| Compound | System | Method | Remark | Result |
|---|---|---|---|---|
| bare Ru(0001) surface | reaction [C6H6N]* + Hf(MeCp)2Me2 → Me* + [C6H6N]Hf(MeCp)2Me* (Hf(MeCp)2Me2 = dimethylbis(methylcyclopentadienyl)hafnium) at a full inhibitor layer of aniline (bound by aniline → C6H6N* + ½ H2; 1.9 per nm²), 1.57 nm² cell, gas at 10 Pa | transition-state theory on rev-vdW-DF2//r²SCAN+rVV10 | not checked against measurements; an unconfirmed saddle; the product can fall back, so it assumes a further step that takes 1 s; with estimated vibrations | log10 of the net rate per site in s⁻¹, ignoring competing reactions (150 °C) 2.6; log10 of the net rate per site in s⁻¹, ignoring competing reactions (250 °C) -0.8; log10 of the net rate per site in s⁻¹, ignoring competing reactions (350 °C) -3.0 |
| clean TiN(100) surface | reaction RuCpEt(CO)2 → Ru(C5H5)(CO)2* + Et* (RuCpEt(CO)2 = dicarbonyl(cyclopentadienyl)(ethyl)ruthenium) at a full inhibitor layer of bis(dimethylamino)dimethylsilane (bound by SiMe2(NMe2)2 → SiC4H12N* + C2H6N*; 1.1 per nm²), 1.78 nm² cell, gas at 10 Pa | transition-state theory on r²SCAN+rVV10 | not checked against measurements; its electronic state is in doubt; other bonds change too; the inhibitors move aside, over an unknown barrier; the product can fall back, so it assumes a further step that takes 1 s; with estimated vibrations | log10 of the net rate per site in s⁻¹, ignoring competing reactions (150 °C) -7.7; log10 of the net rate per site in s⁻¹, ignoring competing reactions (250 °C) -8.6; log10 of the net rate per site in s⁻¹, ignoring competing reactions (350 °C) -9.6 |
| bare Cu(111) surface | reaction CoCp(CO)2 → C7H4CoO2* + H* (by C-H scission; CoCp(CO)2 = dicarbonyl(cyclopentadienyl)cobalt), 0.88 nm² cell, gas at 10 Pa | transition-state theory on rev-vdW-DF2//r²SCAN+rVV10 | this method missed its lab check on sticking probabilities; a structure isn't fully relaxed; assumes that the H is carried off | log10 of the net rate per site in s⁻¹, ignoring competing reactions (150 °C) -3.9; log10 of the net rate per site in s⁻¹, ignoring competing reactions (250 °C) -3.2; log10 of the net rate per site in s⁻¹, ignoring competing reactions (350 °C) -2.8; log10 of the net rate per site in s⁻¹, ignoring competing reactions (450 °C) -2.4 |
| amorphous HfO2 with 6.7 OH per 100 Å² of surface | reaction Si(nPr)Cl3 → Si(nPr)Cl2* + Cl* (Si(nPr)Cl3 = trichloro(propyl)silane), 1.19 nm² cell, gas at 10 Pa | transition-state theory on r²SCAN+rVV10 | this method missed its lab check on sticking probabilities; a lower path may exist; includes a rearrangement of the surface; one patch of a glass that a learned potential made; other bonds change too; the product can fall back, so it assumes a further step that takes 1 s; with estimated vibrations | log10 of the net rate per site in s⁻¹, ignoring competing reactions (150 °C) 2.1; log10 of the net rate per site in s⁻¹, ignoring competing reactions (250 °C) 1.1; log10 of the net rate per site in s⁻¹, ignoring competing reactions (350 °C) -1.1; log10 of the net rate per site in s⁻¹, ignoring competing reactions (450 °C) -3.0 |
| amorphous SiO2 with 4.1 OH per 100 Å² of surface | reaction Mo(MeCp)(CO)2(NO) → Mo(MeCp)(CO)(NO)* + CO (Mo(MeCp)(CO)2(NO) = dicarbonyl(methylcyclopentadienyl)(nitrosyl)molybdenum) at a full inhibitor layer of acetic acid (bound by AcOH + OH* → C2H3O2* + H2O; 3.4 per nm²), 1.45 nm² cell, gas at 10 Pa | transition-state theory on HSE06-D3(BJ)//r²SCAN+rVV10 | not checked against measurements; an unconfirmed saddle; one patch of a glass that a learned potential made; the separated products may be too high; the slab has a lower form; with estimated vibrations | log10 of the net rate per site in s⁻¹, ignoring competing reactions (150 °C) -17.7; log10 of the net rate per site in s⁻¹, ignoring competing reactions (250 °C) -14.7; log10 of the net rate per site in s⁻¹, ignoring competing reactions (350 °C) -12.6 |
| bare W(110) surface | reaction [C3H2N2]H* + MoCl5 → [C3H2N2]MoCl4* + HCl at a full inhibitor layer of imidazole (bound by imidazole → C3H3N2* + ½ H2; 6.1 per nm²), 1.48 nm² cell, gas at 10 Pa | transition-state theory on optB88-vdW//r²SCAN+rVV10 | not checked against measurements; each molecule is taken to wait as the bound ion; from a constrained structure, not a true saddle; the adsorbed precursor is ionized, so this holds only at about one per cell; with estimated vibrations | log10 of the net rate per site in s⁻¹, ignoring competing reactions (250 °C) -12.0; log10 of the net rate per site in s⁻¹, ignoring competing reactions (400 °C) -6.8; log10 of the net rate per site in s⁻¹, ignoring competing reactions (550 °C) -3.5 |